Computed values

We ran PBE0 on KClO4 in I41/a and found that its net magnetic moment is 0.0 μB per atom. We ran r²SCAN on ordered Rb0.5Li0.5N3 in #140 and found that its net magnetic moment is 0.0 μB per atom.